DFT results

When SrMg2SnGe (space group I4mm) is calculated with r²SCAN, the reflection dip wavelength λ_dip is 410 nm and the reflectance at the local minimum of the reflection spectrum is 46 %.